HISS run on Sr3NbAl2O9 [P-3m1], neutral Sr vacancy (site 2 of 2), 45-atom cell finished: density of states within about 0.4 eV of the Fermi level = 0.339 states/eV per atom
DFT-r2SCAN run on MgFeIr₂ [P4/mmm], Ru(Fe), on 1 of 8 sublattice sites finished: density of states within about 0.4 eV of the Fermi level = 0.702 states/eV per atom, spin polarisation near the Fermi level = 2.88 %, net spin moment of the cell = 2.132 μB, largest spin moment on one atom = 3.166 μB
DFT-HSE06 run on Ti₂Ni₉Sb [P4/mmm], V(Ni)⁰ (site 2 of 4), supercell of 48 atoms finished: density of states within about 0.4 eV of the Fermi level = 0.304 states/eV per atom
HISS run on Ag₇Al [P4/mmm] (remark: doubtful) finished: density of states within about 0.4 eV of the Fermi level = 0.247 states/eV per atom
DFT-PBEsol run on ZrTi₂MoN₂ [P2/m], O(N) (next to 4 Ti and 2 Zr), on 1 of 8 sublattice sites finished: density of states within about 0.4 eV of the Fermi level = 0.514 states/eV per atom
r2SCAN+D3(BJ)-ATM run on 4Hb-tantalum disulphide, Te(S) (site 1 of 2), on 1 of 24 sublattice sites finished: density of states within about 0.4 eV of the Fermi level = 0.510 states/eV per atom
DFT-HSE06 run on BaLaTe₂ [P4/mmm], V(La)⁰, supercell of 32 atoms (remark: doubtful) finished: density of states within about 0.4 eV of the Fermi level = 0.269 states/eV per atom
DFT-PBEsol run on Mn₈BeSn₁₅ [Imm2] finished: density of states within about 0.4 eV of the Fermi level = 0.606 states/eV per atom, spin polarisation near the Fermi level = -25.56 %, largest spin moment on one atom = 2.247 μB
HISS run on ScZrCoGe2 [C2/m], Ti substituting for Sc, 16.7% Ti finished: density of states within about 0.4 eV of the Fermi level = 0.312 states/eV per atom
DFT-r2SCAN run on CoPd₈ [I4/mmm], Bᵢ⁰, supercell of 27 atoms finished: density of states within about 0.4 eV of the Fermi level = 0.939 states/eV per atom, largest spin moment on one atom = 2.371 μB
r2SCAN+SOC run on 4Hc-TaSe2 [P63mc], Sn substituting for Se (site 1 of 4), 1 in 24 finished: density of states within about 0.4 eV of the Fermi level = 0.553 states/eV per atom
DFT-r2SCAN run on Co3GaN [R-3m], C substituting for N, 1 in 7 finished: density of states within about 0.4 eV of the Fermi level = 0.401 states/eV per atom, spin polarisation near the Fermi level = -40.20 %, net spin moment of the cell = 23.11 μB, largest spin moment on one atom = 1.122 μB
HSE12s run on PtIn₅ [I4/mcm], V(In)⁰ (10-fold site), supercell of 24 atoms (remark: doubtful) finished: density of states within about 0.4 eV of the Fermi level = 0.356 states/eV per atom
MS-B86bl run on WAl₅ [P6₃22], Sn(Al) (site 1 of 3), on 1 of 30 sublattice sites finished: density of states within about 0.4 eV of the Fermi level = 0.214 states/eV per atom
DFT-r2SCAN run on Hf₃Mn₂Ir [P4/mmm], Ni(Mn), on 1 of 8 sublattice sites finished: density of states within about 0.4 eV of the Fermi level = 0.649 states/eV per atom, net spin moment of the cell = 0.000 μB, largest spin moment on one atom = 0.000 μB
DFT-r2SCAN run on NbWMo₂ [Fm-3m], V(Nb)⁰, supercell of 32 atoms finished: density of states within about 0.4 eV of the Fermi level = 0.615 states/eV per atom
DFT (LDA) run on YbPdTl [P31m] finished: density of states within about 0.4 eV of the Fermi level = 0.438 states/eV per atom
DFT-HSE06 run on CaPd₂Sn [Pmmn], V(Pd)⁰, supercell of 32 atoms finished: density of states within about 0.4 eV of the Fermi level = 0.346 states/eV per atom
DFT-HSE06 run on Sc₃Se [P1], Cᵢ⁰, supercell of 32 atoms finished: density of states within about 0.4 eV of the Fermi level = 0.709 states/eV per atom
r2SCAN+D3(BJ) run on Mg₂ScZn₉ [C2/m], V(Mg)⁰, supercell of 36 atoms finished: density of states within about 0.4 eV of the Fermi level = 0.327 states/eV per atom
DFT-PBEsol run on Y₂V₂O₇ [Fd-3m], Li(V), on 1 of 8 sublattice sites finished: density of states within about 0.4 eV of the Fermi level = 0.317 states/eV per atom, spin polarisation near the Fermi level = 82.73 %, net spin moment of the cell = 4 μB, largest spin moment on one atom = 0.670 μB
DFT-HSE06 run on Ti4NbAl5 [Cm], Pb substituting for Al (next to 6 Al, 2 Nb and 4 Ti), 1 in 15 finished: density of states within about 0.4 eV of the Fermi level = 0.467 states/eV per atom
DFT-HSE06 run on CaLa₂Pd₃ [P4/mmm], Sr(La), on 1 of 8 sublattice sites finished: density of states within about 0.4 eV of the Fermi level = 0.464 states/eV per atom
DFT-r2SCAN run on PtCu3 [Pm-3m], Sc substituting for Cu, 1 in 24 finished: density of states within about 0.4 eV of the Fermi level = 0.332 states/eV per atom